Compound	Case	Method	Remark	Result
CH2C* → CHC* + H* on Mo(110)	-	optB88-vdW//rev-vdW-DF2	the same calculation in rev-vdW-DF2 missed its lab check; the saddle is mainly another motion than the bond's breaking	barrier height from the adsorbed reactant to the transition state 0.13 eV
CH2* dissociation to CH* and H* on the Mo/N termination of β-Mo2N(001)	-	r2SCAN+rVV10//rev-vdW-DF2	the same calculation in rev-vdW-DF2 missed its lab check	barrier height from the adsorbed reactant to the transition state 0.08 eV
dissociation of adsorbed SiClI2 into SiI2* and Cl* on Si-terminated C54 TiSi2(111)	-	rev-vdW-DF2	this method missed its lab check	barrier height from the adsorbed reactant to the transition state 0.24 eV
HCN* → CH* + N* on Ru(0001)	-	r2SCAN+rVV10//rev-vdW-DF2	the same calculation in rev-vdW-DF2 missed its lab check	barrier height from the adsorbed reactant to the transition state 0.68 eV; transition-state energy relative to the gas-phase reactant -1.62 eV
CH3C(ads) → CH3(ads) + C(ads) on Rh(211)	-	optB88-vdW//rev-vdW-DF2	the same calculation in rev-vdW-DF2 missed its lab check	barrier height from the adsorbed reactant to the transition state 1.36 eV
dissociation of adsorbed Al(CH2CHCH2)(N(CH3)2) into adsorbed Al(CH2CHCH2) and adsorbed N(CH3)2 on Al/Rh-terminated RhAl(110)	-	RPBE//rev-vdW-DF2	-	barrier height from the adsorbed reactant to the transition state 0.83 eV
reaction NH* → H* + N* on N-terminated ε-TaN(10-11)	-	rev-vdW-DF2	this method missed its lab check	barrier height from the adsorbed reactant to the transition state 1.58 eV
elementary step Ir(cyclo[CCHCHCHCH])(ads) → Ir(ads) + cyclo[CCHCHCHCH](ads) on the Ir(111) surface	-	r2SCAN+rVV10//rev-vdW-DF2	the same calculation in rev-vdW-DF2 missed its lab check	barrier height from the adsorbed reactant to the transition state 1.09 eV
NiAl(110), Al/Ni-terminated: cyclo[C(CHCH3)CHCHCHCH]* → cyclo[C(CCH3)CHCHCHCH]* + H*	-	r2SCAN+rVV10//rev-vdW-DF2	the same calculation in rev-vdW-DF2 missed its lab check	barrier height from the adsorbed reactant to the transition state 1.10 eV; transition-state energy relative to the gas-phase reactant -0.51 eV
decomposition of chemisorbed or physisorbed Si2H6 to surface-bound SiH3SiH2 and H on Co/Si-terminated CoSi(100)	-	r2SCAN+rVV10//rev-vdW-DF2	the same calculation in rev-vdW-DF2 missed its lab check; the barrier may be too low, as DFT didn't follow the whole path; it probably has a faster way to split; the slab's lower magnetic state isn't used	barrier height from the adsorbed reactant to the transition state 0.21 eV; transition-state energy relative to the gas-phase reactant -2.46 eV
reaction chd* → cyclo[CH2CHCHCHCHCH]* + H* on Al-terminated γ-TiAl(110)	chd: 1,3-cyclohexadiene	RPBE//rev-vdW-DF2	the reactant is unbound in this method, so this means little	barrier height from the adsorbed reactant to the transition state 1.02 eV
bond scission in CH3CH2CH2* yielding CH3CHCH2* + H* on hexagonal MoSi2(10-11) terminated by Si atoms	-	r2SCAN+rVV10//rev-vdW-DF2	the same calculation in rev-vdW-DF2 missed its lab check; the surface itself rearranges; the barrier may be too low, as DFT didn't follow the whole path	barrier height from the adsorbed reactant to the transition state 1.31 eV
reaction Ru(acac)2* → Ru(acac)* + acac* on Al-terminated RuAl(100)	acac: acetylacetonate	RPBE//rev-vdW-DF2	-	barrier height from the adsorbed reactant to the transition state 0.66 eV
the reaction OC(O)C(O)O* → OC(O)CO* + O* on Cu(111)	-	rev-vdW-DF2	this method missed its lab check	barrier height from the adsorbed reactant to the transition state 1.22 eV
CH3CHCO* → CH2CHCO* + H* on Co(0001)	-	RPBE//rev-vdW-DF2	-	barrier height from the adsorbed reactant to the transition state 0.79 eV; transition-state energy relative to the gas-phase reactant 0.39 eV
the reaction CH3CH2CH2* → CH3CH2CH* + H* on Si-terminated TaSi2(10-12)	-	rev-vdW-DF2	this method missed its lab check	barrier height from the adsorbed reactant to the transition state 0.76 eV